Simulation summary

In3GaAl2P6 (Cm) was studied in OFR2, where its calculated largest eigenvalue gap in the neighborhood of the Fermi level equals 1.397 eV and its calculated HOMO-LUMO gap equals 1.397 eV.